Calculated properties

Formula & Space group & System & Theory & Result \\
\hline
pyrite-type RuS$_2$(111) surface & - & 3 S termination above S & r2SCAN & change in distance of the outermost S atoms from the slab midplane on relaxation -0.23 Å \\
K2NiF4-type Ba$_2$RuO$_4$(110) surface & I4/mmm, no. 139 & half a plane of O termination above Ba$_2$RuO$_2$ & r2SCAN & change in distance of the outermost O atoms from the slab midplane on relaxation -0.18 Å \\
Ba2SrO3 & P-3m1 & (10-10) surface, ending in BaO over SrO & r2SCAN & change in distance of the outermost Ba atoms from the slab midplane on relaxation -0.07 Å; change in distance of the outermost O atoms from the slab midplane on relaxation -0.56 Å \\
GaO(110) surface & P4$_1$2$_1$2, no. 92 & O termination above GaO & r2SCAN & change in distance of the outermost O atoms from the slab midplane on relaxation -0.05 Å \\
orthorhombic Zr$_2$WO$_4$(PO$_4$)$_2$(100) surface & - & O termination above O, O and P & r2SCAN & change in distance of the outermost O atoms from the slab midplane on relaxation -0.14 Å \\
CaCuSb(0001) surface & P6$_3$/mmc, no. 194 & half a plane of Ca termination above CuSb & r2SCAN & change in distance of the outermost Ca atoms from the slab midplane on relaxation -0.46 Å \\
tetragonal Ru2PrP2 & I4/mmm & (101) surface plane, top layer P, then Ru & r2SCAN & change in distance of the outermost P atoms from the slab midplane on relaxation -0.04 Å \\
NiPt$_2$O$_6$(10$\bar{1}$1) surface & P$\bar{3}$1m, no. 162 & O termination above O and Pt & r2SCAN & change in distance of the outermost O atoms from the slab midplane on relaxation -0.02 Å \\